Calculated properties

When AlH3(NEtMe2) adsorbed on α-cristobalite SiO2(101) with 4.9 single silanols per nm² (molecular adsorbate, areal density 0.61 nm⁻²) is calculated with ωB97M-V//r²SCAN+rVV10 (remark: the same calculation in r2SCAN+rVV10 missed its lab check), the adsorption energy (negative if bound) is -0.84 eV.